Simulation summary

* InGaZnO4 (amorphous, low density, 5.53 g/cm³), In atom (bonded to 5 O; 3.40 Å from the defect) at interstitial H (charge -1; as H on metal; nearest metals Zn at 1.6 Å, Zn at 2.0 Å, Zn at 2.6 Å, Ga at 3.1 Å and Ga at 3.2 Å): r2SCAN (remark: not checked against measurements; a learned potential made the glass; usually not the lowest form at this charge; without the cell's charged background, about 0.2 eV higher per unit of positive charge; with the core hole its sign may differ) initial-state In 1s core-level shift (CLS) from the mean In binding energy in the defect-free film -0.21 eV, In 1s binding energy shift in the initial-state approximation, relative to the same atom without the defect -0.26 eV
* amorphous oxide with a metal composition of In:Ga:Zn = 2:1:1, In atom (neighbours O at 2.08, 2.17, 2.23 and 2.24 Å; H at 1.87 Å; nearest metal Zn at 3.32 Å; 1.87 Å from the defect) at an O vacancy holding one H (charge +1; as H on metal; the missing O was bonded to 2 In and 1 Ga; nearest metals In at 2.1 Å, In at 2.4 Å, Zn at 2.6 Å, Ga at 2.7 Å and Zn at 3.1 Å): r2SCAN (remark: not checked against measurements; a learned potential made the glass; without the cell's charged background, about 0.2 eV higher per unit of positive charge; with the core hole its sign may differ) initial-state In 1s core-level shift (CLS) from the mean In binding energy in the defect-free film 0.55 eV, In 1s binding energy shift in the initial-state approximation, relative to the same atom without the defect 0.27 eV